Calculated properties

r²SCAN + one-dimensional multiphonon theory with HSE06 coupling gives B on C's site next to a vacancy of Si in 4H-SiC (P63mc) (on the hexagonal site of Si and the quasi-cubic site of C, net spin 1 μB at charge 0 and 2 μB at charge -1, in a metastable form at charge 0) (remark: the same atoms are lower as another defect; may be a broken-symmetry spin state; other routes probably dominate; such values missed their lab check badly, and real capture can be far faster) a direct multiphonon capture cross-section at 300 K (hole capture at charge -1) of 4.8e-15 cm². DD-r²SCAN + one-dimensional multiphonon theory with HSE06 coupling predicts that a P-on-N substitution next to F at an interstitial site (P(N)–F(i)) in hexagonal GaN (N↑ − N↓ equivalent to 1 μB at q = 0 and 0 μB at q = -1) (remark: one charge is never the lowest (negative U); such values missed their lab check badly, and real capture can be far faster) has a direct multiphonon capture cross-section at 300 K (electron capture at charge 0) of 1.2e-19 cm².